DFT results

In2AlScN4 in P2/m, #10 (biaxially strained by -1% in the (001) plane) was studied in PBE, where its strain energy E_s equals 3.025 meV per atom and its avg. in-plane stress (+ = tension) equals -4.291 GPa.
Within PBEsol, HgCdTe2 in P3m1, #156 (+1% [11-20] uniaxial strain) is found to have a strain energy E_s of 0.357 meV per atom and an applied uniaxial stress (σ > 0 for tension) of 0.354 GPa.
PdHfSe4 in P2/m, #10 (+3% biaxial (100) strain at constant perpendicular cell length) was studied in rev-vdW-DF2, where its strain energy E_s equals 14.31 meV per atom and its avg. in-plane stress (+ = tension) equals 3.290 GPa.
AlCuPt2 in P4/mmm, #123 (biaxially strained by -1% in the (100) plane) was studied in PET-MAD-S 1.6 (machine-learned potential), where its strain energy E_s equals 2.500 meV per atom and its avg. in-plane stress (+ = tension) equals -2.933 GPa.
Within LDA, MoWN2 in P63/mmc, #194 (+1% [1-100] uniaxial strain) (remark: doubtful) is found to have a strain energy E_s of 1.512 meV per atom.
Within GFN1-xTB (tight binding), Al4P3As in Pm, #6 (biaxially strained by +0.75% in the (100) plane) is found to have a strain energy E_s of 1.008 meV per atom and an avg. in-plane stress (+ = tension) of 0.975 GPa.
zinc telluride (ZnTe) (+1.6% [001] uniaxial strain) was studied in RPBE, where its strain energy E_s equals 0.933 meV per atom and its applied uniaxial stress (σ > 0 for tension) equals 0.630 GPa.
Hg2Cd2STe3 in Pm, #6 (biaxially strained by -2.4% in the (100) plane) was studied in PW91, where its strain energy E_s equals 4.557 meV per atom and its avg. in-plane stress (+ = tension) equals -0.939 GPa.
A nanosheet of HfSeTe (in-plane strain: +1%, biaxial) was studied in PBE, where its strain energy E_s equals 1.244 meV per atom and its mean in-plane stress (σ_xx + σ_yy)/2 (negative in compression) equals 0.615 N/m.
Pb2BiTaO6 in R-3 (+1% uniaxial strain along [11-20]) was studied in PBE, where its strain energy E_s equals 0.435 meV per atom and its applied uniaxial stress (σ > 0 for tension) equals 1.036 GPa.
Within PBE, α-sodium metavanadate (biaxially strained by +2% in the (001) plane) is found to have a strain energy E_s of 1.270 meV per atom and an avg. in-plane stress (+ = tension) of 0.883 GPa.
Within PET-MAD-S 1.6 (machine-learned potential), AgIr8La3 in R3m, #160 (biaxially strained by -0.75% in the (0001) plane) is found to have a strain energy E_s of 1.809 meV per atom and an avg. in-plane stress (+ = tension) of -2.098 GPa.
4H-zinc sulfide (biaxially strained by +1.5% in the (0001) plane) was studied in CHGNet 0.3.0+D3(BJ) (machine-learned potential), where its strain energy E_s equals 3.789 meV per atom and its avg. in-plane stress (+ = tension) equals 2.044 GPa.
A nanosheet of germanium selenide (GeSe) (in-plane strain: +3%, biaxial) was studied in PBEsol, where its strain energy E_s equals 13.01 meV per atom and its mean in-plane stress (σ_xx + σ_yy)/2 (negative in compression) equals 1.705 N/m.
Ni3CoSi8 in Pm-3m, #221 (biaxially strained by +1% in the (001) plane) was studied in SevenNet-0 (machine-learned potential), where its strain energy E_s equals 0.446 meV per atom and its avg. in-plane stress (+ = tension) equals 0.577 GPa.
Within LDA, BeZnSeTe in Pmm2 (+3.6% biaxial strain in the (100) plane) is found to have a strain energy E_s of 12.31 meV per atom and an avg. in-plane stress (+ = tension) of 2.339 GPa.
Within optB88-vdW, h-boron nitride in P63/mmc, #194 (biaxially strained by +1% in the (0001) plane) is found to have a strain energy E_s of 5.917 meV per atom and an avg. in-plane stress (+ = tension) of 10.03 GPa.
Within PBEsol, VNbO5 in Pnma, #62 (biaxially strained by +1.2% in the (001) plane) is found to have a strain energy E_s of 2.111 meV per atom and an avg. in-plane stress (+ = tension) of 1.868 GPa.
Within CHGNet 0.3.0+D3(BJ) (machine-learned potential), SnZrSSe3 in P3m1, #156 (biaxially strained by +2% in the (0001) plane) is found to have a strain energy E_s of 2.997 meV per atom and an avg. in-plane stress (+ = tension) of 0.977 GPa.
MoW2NbSi8 in P2/m, #10 (biaxially strained by +0.75% in the (010) plane) was studied in PET-MAD-S 1.6 (machine-learned potential), where its strain energy E_s equals 1.846 meV per atom and its avg. in-plane stress (+ = tension) equals 2.978 GPa.
Within PET-OMAD-S (machine-learned potential), cubic tungsten trioxide (-2% [110] uniaxial strain) is found to have a strain energy E_s of 3.745 meV per atom and an applied uniaxial stress (σ > 0 for tension) of -4.181 GPa.
Within PET-MAD-S 1.6+D3(BJ) (machine-learned potential), a nanosheet of Sb4S3SeTe2 (in-plane uniaxial ε = +2.4%, ⊥ shortest lattice translation) is found to have a strain energy E_s of 2.688 meV per atom and a σ_2D (uniaxial, tensile positive) of 0.501 N/m.
Within PET-OMat-S (machine-learned potential), PtNiSi2 in Pm (+3% shear strain between [100] and [010]) is found to have a strain energy E_s of 2.846 meV per atom and a shear stress σ_s of 2.380 GPa.
Within GFN1-xTB (tight binding), B2NP in P3m1, #156 (+1% [1-100] uniaxial strain) is found to have a strain energy E_s of 1.109 meV per atom and an applied uniaxial stress (σ > 0 for tension) of 3.880 GPa.